formula & case & functional & R_In–In [Å] & minimum In-F distance [Å] \\
\hline
gaseous [InF3]2 & name: indium trifluoride dimer & ωB97X-D3(BJ) & 3.265 & 1.916 \\